Calculated properties

ZrZn$_{2}$Ge in P4/mmm was studied in DFT-PBEsol, where its bulk resistivity at room temperature equals 10.3 uOhm cm.
Within MN12-SX, BaSi2 in P6/mmm is found to have a density of states within about 0.2 eV of the Fermi energy of 0.509 states/eV per atom and an average Fermi velocity of 6.578 10⁵ m/s.
MgHfAs$_{2}$ in C2/m was studied in hybrid DFT (HSE06), where its density of states within about 0.4 eV of the Fermi energy equals 0.115 states/eV per atom.
LaCo$_{2}$SbAs in Fmm2 was studied in DFT (r2SCAN), where its crystal density equals 8.004 g/cm^3, its average distance from each atom to its closest neighbor equals 2.542 Å, its average bond length from As to its 4 closest atoms equals 2.332 Å and its average bond length from Sb to its 4 closest atoms equals 2.503 Å.
Sc$_{2}$CH$_{2}$ in P-3m1 (biaxially strained by -0.5% in the (0001) plane) was studied in hybrid DFT (HSE06), where its theoretical electronic band gap equals 0.00 eV.
BaZn$_{2}$Ni in R3m was studied in OFR2, where its E$_{form}$ equals -0.21 eV atom⁻¹.
Within DFT (LDA), Cd2Zn2SeTe3 in Pmm2 is found to have a directionally averaged hole effective mass (harmonic mean) of 0.151 m_e.
Au$_{3}$Ag in Cmmm was studied in DFT-PBEsol, where its density of states within about 0.2 eV of the Fermi energy equals 0.296 states/eV per atom, its average Fermi velocity equals 11.60 10⁵ m/s, its orientationally averaged unscreened plasma frequency equals 8.622 eV and its direction-averaged ρλ equals 8.662 10⁻¹⁶ Ω m².